Calculated properties

- Yb4Al6PoO12 (I-43m): r²SCAN E above hull 9 meV per atom, cohesive energy E$_c$ 6.00 eV atom⁻¹, D$_{calc}$ 5.37 g/cc, heat of formation with spin-orbit effects included -3.109 eV atom⁻¹